- amorphous In-Ga-Zn oxide (In:Ga:Zn = 1:1:2), nearest metal to an H on metal at an O vacancy holding one H (charge +1): r²SCAN ΔSCF (remark: not checked against measurements; a learned potential made the glass; some sites include a lasting rearrangement of the glass) 1σ spread of the Ga 2p core-level binding-energy shift over 9 sites where that atom is Ga 0.18 eV, 1σ spread of the Zn 2p core-level binding-energy shift over 12 sites where that atom is Zn 0.23 eV